First-principles data

Formula, System, Functional, Remark, E_f of the added H vs. H2 at 0 K (uncorrected) [eV]
zero-bias MIM junction of FE Hf0.5Zr0.5O2(001) (Pca2_1) with W(110) on both sides, "8-cation-plane film, ordered cation arrangement, bcc W electrodes strained in-plane to match the film, sharp interfaces, single domain, P referenced to the cubic fluorite phase and pointing up, H interstitial between cation planes 1 and 2 counted from the bottom, 1 per 79 Å², charge-neutral supercell", LDA on r2SCAN+rVV10 geometries, not checked against measurements, 0.57
a shorted capacitor of wurtzite Al0.67Sc0.33N (0001) between Pt(111) electrodes, "8 cation planes thick, ordered alloy with zigzag chains of the rarer cation, fcc Pt strained to fit the film, abrupt single-domain model, polarized from bottom to top, with one added H atom in the bottom electrode, one per 55 Å², neutral cell", PBEsol on r2SCAN+rVV10 geometries, not checked against measurements, 0.17